DFT results

orthorhombic MnFe2Ge2 (space group Pmma, orthorhombic); r²SCAN; net magnetic moment 0.00 μB per atom
LiPd2In4 (space group P4/mmm); r²SCAN; net magnetic moment 0.00 μB per atom
monoclinic SrP3 (space group C2/m, monoclinic); r2SCAN+rVV10; net magnetic moment 0.00 μB per atom
tetragonal Ag4Ga (space group I4/m, tetragonal); r²SCAN; net magnetic moment 0.00 μB per atom
rhombohedral Ca2RhCu3 (space group R-3m, rhombohedral); r²SCAN; net magnetic moment 0.00 μB per atom
Y2Os5P2 (space group P4/mmm); GGA-PBEsol; net magnetic moment 0.00 μB per atom
cubic Lu6Mn23 (space group Fm-3m, cubic); r²SCAN; net magnetic moment 1.19 μB per atom [expt.: saturation moment per atom 0.317 μB]
hexagonal ScPd2Al3 (space group P6/mmm, hexagonal); r²SCAN; net magnetic moment 0.00 μB per atom
CsSeH (space group R3m); HSE06+D3; net magnetic moment 0.00 μB per atom
cubic TbMg (space group Fd-3m, cubic); r²SCAN (remark: 4f moments left out); net magnetic moment 0.00 μB per atom
anti-Th3P4-type Tb4Bi3; r2SCAN+rVV10 (remark: 4f moments left out); net magnetic moment 0.38 μB per atom
monoclinic Zn2TeO5 (space group P2_1, monoclinic); r²SCAN; net magnetic moment 0.00 μB per atom
cubic Li2PdGe (space group F-43m, cubic); r2SCAN+rVV10; net magnetic moment 0.00 μB per atom
orthorhombic YNiAg (space group Cmcm, orthorhombic); r²SCAN; net magnetic moment 0.00 μB per atom
tetragonal ZrOS (space group P4/nmm, tetragonal); r2SCAN+rVV10; net magnetic moment 0.00 μB per atom
rhombohedral GdY2Ni9 (space group R-3m, rhombohedral); r²SCAN; net magnetic moment 0.44 μB per atom
Bi3SbTe6 (space group P21/m); r²SCAN; net magnetic moment 0.00 μB per atom
tetragonal Hf2Zr2O (space group P4/mmm, tetragonal); GGA-PBEsol; net magnetic moment 0.00 μB per atom
monoclinic KSc(SO4)2 (space group C2/m, monoclinic); r2SCAN+rVV10; net magnetic moment 0.00 μB per atom
rhombohedral Sr4RuO6 (space group R-3c, rhombohedral); r²SCAN; net magnetic moment 0.00 μB per atom
AuSCl (space group P21/c); HSE06+D3; net magnetic moment 0.00 μB per atom
monoclinic Sc3AlC4 (space group Cm, monoclinic); r²SCAN; net magnetic moment 0.00 μB per atom
cubic ordered ZnSe0.25S0.75 (space group P-43m, cubic); HSE; net magnetic moment 0.00 μB per atom
ZrVGe (space group I4/mmm); r²SCAN; net magnetic moment 0.00 μB per atom